* orthorhombic HfO2 (Pca21), substitutional Y on the Hf site, charge +1, spin 1, about C1 symmetry, nucleus: Hf with 7 O at 2.05 to 2.21 Å, 4.2 Å from the atom with the most spin: HSE06 (remark: a lower, rearranged state exists; the defect's images may have set the spin's place; the electron may be partly the host's own; the isotropic part lacks core polarization) principal ¹⁷⁷Hf hyperfine value (smallest in size) -10.6 MHz, principal ¹⁷⁷Hf hyperfine value (middle in size) -11.4 MHz, principal ¹⁷⁷Hf hyperfine value (largest in size) -12.0 MHz
* ordered Hf0.5Zr0.5O2 (Pc), defect pair of interstitial H and substitutional Sc on the Hf site, polar orthorhombic phase, Hf and Zr in alternate (001) planes, charge +1, spin 1/2, about C1 symmetry, nucleus: Hf with 7 O at 2.02 to 2.26 Å, 2.26 Å from the atom with the most spin: HSE06 (remark: the isotropic part lacks core polarization) principal ¹⁷⁷Hf hyperfine value (smallest in size) -13.7 MHz, principal ¹⁷⁷Hf hyperfine value (middle in size) -14.8 MHz, principal ¹⁷⁷Hf hyperfine value (largest in size) -16.1 MHz
* low quartz (SiO2), defect pair of substitutional N on the O site and substitutional Hf on the Si site, charge +2, spin 1/2, about C1 symmetry, nucleus: Hf with 5 O at 1.87 to 2.47 Å and 1 N at 2.15 Å, part of the defect, 2.15 Å from the atom with the most spin: HSE06 (remark: the isotropic part lacks core polarization) principal ¹⁷⁷Hf hyperfine value (smallest in size) -21.6 MHz, principal ¹⁷⁷Hf hyperfine value (middle in size) -26.5 MHz, principal ¹⁷⁷Hf hyperfine value (largest in size) -27.8 MHz
* AlN, defect pair of substitutional Ti on the Al site and substitutional Hf on the Al site, charge +1, spin 1/2, about Cs symmetry, nucleus: Hf with 5 N at 2.01 to 2.90 Å, part of the defect, 3.15 Å from the atom with the most spin: HSE06 (remark: hardly checked against measurements for such a metal; the isotropic part lacks core polarization) principal ¹⁷⁷Hf hyperfine value (smallest in size) -1.54 MHz, principal ¹⁷⁷Hf hyperfine value (middle in size) -6.13 MHz, principal ¹⁷⁷Hf hyperfine value (largest in size) -6.26 MHz
* hafnon (HfSiO4), defect pair of substitutional N on the O site and substitutional F on the O site, charge +1, spin 1/2, about Cs symmetry, nucleus: Hf with 6 O at 2.03 to 2.23 Å, 1 N at 2.28 Å and 1 F at 2.31 Å, 2.28 Å from the atom with the most spin: HSE06 (remark: the isotropic part lacks core polarization) principal ¹⁷⁷Hf hyperfine value (smallest in size) -15.6 MHz, principal ¹⁷⁷Hf hyperfine value (middle in size) -16.0 MHz, principal ¹⁷⁷Hf hyperfine value (largest in size) -18.0 MHz